Simulation summary

crystal & space group & system & functional & remark & result \\
\hline
gaseous Ru(acac)2(cod)⁻ & - & doublet, anion of: bis(acetylacetonato)(1,5-cyclooctadiene)ruthenium & ωB97X-D3(BJ) & - & shortest Ru–O bond length (central atom to ligand) 2.158 Å; largest Ru–O separation between centre and ligand 2.479 Å; shortest Ru–C bond length (central atom to ligand) 2.068 Å; largest Ru–C separation between centre and ligand 2.086 Å; smallest angle subtended at ruthenium by two bonded oxygen atoms 77 deg; maximum O–Ru–O valence angle 144 deg \\
reactant complex (RC) of the protolysis W(CH$_3$)$_4$(NH$_2$)$_2$(g) + NH$_3$(g) → W(CH$_3$)$_3$(NH$_2$)$_3$(g) + CH$_4$(g) & - & calculated as a singlet & r2SCAN-D4//ωB97X-D3(BJ) & not checked against measurements & relative enthalpy at 298 K (vs. separated reactants) -36.8 kJ mol⁻¹ \\
gaseous TaEtCl3 & - & name: trichloro(ethyl)tantalum & binary-encounter-Bethe (BEB) theory on G0W0 levels//ωB97X-D3(BJ) & not checked against measurements & total electron ionization cross section at 8 eV 0.113 Å²; total electron ionization cross section at 10 eV 0.366 Å²; total electron ionization cross section at 12 eV 0.784 Å²; total electron ionization cross section at 15 eV 3.37 Å²; total electron ionization cross section at 20 eV 8.64 Å²; total electron ionization cross section at 30 eV 15.5 Å² \\
gaseous GaCl(NEt2) & - & name: chloro(diethylamido)gallium & CCSD(T)//ωB97X-D3(BJ) & not checked against measurements; the ion is at best metastable & adiabatic ionization energy (AIE) 6.72 eV \\
Ru(acac)2(CO)$_2$* → Ru(CH$_3$C(O)CHC(CH$_2$)O)(acac)(CO)$_2$* + H* on Ru(0001)/NH (3.8 NH per nm²) & - & 1.59 nm² cell, acac: acetylacetonate & RPBE//rev-vdW-DF2 & - & transition-state destabilisation relative to the clean surface, both energies referenced to the gas (positive = less stable) 0.82 eV \\
W substituting for Ga, with H added, near the a-HfO$_2$/a-InGaZnO$_4$ interface & - & distance from interface 1 into the amorphous InGaZnO$_4$: 1.4 Å & r2SCAN & one site in one model; shallow levels aren't counted; includes a wider rearrangement of the stack & equilibrium charge state over the entire bandgap of amorphous InGaZnO$_4$ 4 e \\
cyclo[C(CH$_3$)CH(SiI)CHCHCH] adsorbed on the mixed Sc/Si termination of ScSi(010), axes labelled c < a < b & - & - & RPBE//rev-vdW-DF2 & the same calculation in rev-vdW-DF2 missed its lab check; an adsorbate has partly split; some starts fell apart, so it may be short-lived & formation energy relative to CH$_4$(g), SiH$_4$(g), HI(g) and H$_2$(g) 7.08 eV \\
orthorhombic Hf$_{0.5}$Zr$_{0.5}$O$_2$(100)/amorphous SiO$_2$ stack & - & O atom (bonded to 1 Si at 1.63 Å, 1 Zr at 2.05 Å and 1 Hf at 2.77 Å; 4.1 Å from the defect's centre; at the interface) at an O vacancy with added 2 H (charge 0; 0.3 Å into the amorphous SiO2 from the interface) in a stack & HSE06 & one small model of the interface; the alloy is an ordered stand-in; atoms move off their sites & ground-state IAO charge of O -0.88 e \\
ordered Hf$_{0.5}$Zr$_{0.5}$O$_2$ & Pc & pair made of fluorine substituting for oxygen and lanthanum substituting for hafnium, polar orthorhombic phase, Hf and Zr in alternate (001) planes, charge -1, spin 1/2, on the O site with 1 Hf and 2 Zr at a mean 2.11 Å, about C1 symmetry, nucleus: Zr with 7 O at 2.07 to 2.21 Å, 3.31 Å from the atom with the most spin & DD-PBE0 on HSE06 geometries & not checked against measurements & ⁹¹Zr nuclear quadrupole coupling constant (NQCC) 12.5 MHz \\
bare Si(100)-p(2×2) surface with asymmetric dimers & - & one impact of a neutral 50 eV Ar atom, incident at 30° from the normal, on a line that passes 0.69 Å from Si at the top and 1.27 Å from Si 1.4 Å below the top, slab at 0 K & r2SCAN molecular dynamics & one trajectory, not a mean & max. Ar depth relative to the highest host atom (positive below, negative above) 3.26 Å; r$_{min}$(projectile–Si) over the trajectory 1.41 Å; maximum recoil energy E$_r$,max of Si slab atoms 23.82 eV \\
monoclinic hafnium(IV) oxide & - & pair made of magnesium substituting for hafnium and zirconium substituting for hafnium, charge -2, atom: Zr with 7 O at 1.99 to 2.32 Å, part of the defect & r2SCAN ΔSCF & such values missed their lab check, which had only other elements & ΔE$_B$(Zr 3d) relative to Zr_Hf (q = 0) -0.49 eV; Zr 3d BE shift due to initial-state effects, relative to the Zr-on-Hf defect at q = 0 -0.51 eV; final-state screening term in ΔE$_B$(Zr 3d) relative to Zr_Hf(q = 0) 0.02 eV \\
bare GaN(10-10) & - & band of the symmetric C-H stretch of CH3 bonded to N (2 modes per cell) at the reacting site after the step SiMe3(NMe2) → SiMe3* + NMe2*, 1.0 nm² cell & PBEsol & the product may have lower forms & mean bond distance of the stretching bonds 1.112 Å \\
gas-phase dissociative ionization e⁻ + W(C2Me2)(CO)5 → W(C2Me2)(CO)4 + CO⁺ + 2 e⁻ & - & C2Me2: 2-butyne & PBE0-D3(BJ)//ωB97X-D3(BJ) & not checked against measurements & 0 K thermochemical limit for the reaction 14.84 eV \\
an O vacancy near the interface of SiO2 on the polar faces of 4H-SiC & - & 2.6 Å into the amorphous SiO2 from interface 1, the Si face, (0001), of 4H-SiC against SiO2 & HSE06 & one site in one model; this method missed its lab check & (+2/0) charge transition level above the VBM of 4H-SiC 0.64 eV \\
bare NiSi (010) substrate (Pnma axes, b < a, c) & - & C atom (in C6H7; bonded to H and 2 C, and to Ni of the surface; one of 3 alike) of reacted Pt(MeCp)Me3 (split into C2H6Pt (on Ni and Si), C6H7 (on Ni and Si) and CH3 (on Si)), surface coverage 0.89 nm⁻² & r2SCAN ΔSCF on r2SCAN+rVV10 geometries & not checked against measurements; the thin slab distorts; the surface is metastable, as it has a lower form; other products may be lower & core-level C 1s binding-energy shift (relative to C bonded to H, 2 C and Pt in gaseous Pt(MeCp)Me3, a weighted mean over 4 such atoms, after adding the adsorbate-free surface's work function) -1.04 eV; initial-state part of the C 1s shift (relative to C bonded to H, 2 C and Pt in gaseous Pt(MeCp)Me3, a weighted mean over 4 such atoms, after adding the adsorbate-free surface's work function) 1.16 eV; final-state (screening) part of the C 1s shift (relative to C bonded to H, 2 C and Pt in gaseous Pt(MeCp)Me3, a weighted mean over 4 such atoms, after adding the adsorbate-free surface's work function) -2.20 eV \\
a-In–Ga–Zn–O with cation ratio In:Ga:Zn = 2:3:1 & - & O atom (bonded to 1 In and 2 Ga; to 2 In and 2 Ga without the defect; 3.28 Å from the defect) at an O vacancy holding one H (charge +1; as H on metal; the missing O was bonded to 1 In, 1 Ga and 2 Zn; nearest metals Zn at 1.9 Å, Zn at 2.0 Å, Ga at 2.1 Å, In at 2.4 Å and In at 3.3 Å) & HSE06 on r2SCAN geometries & such values missed their lab check; a learned potential made the glass & ¹⁷O quadrupole coupling C_Q (eQV_zz/h) -3.03 MHz \\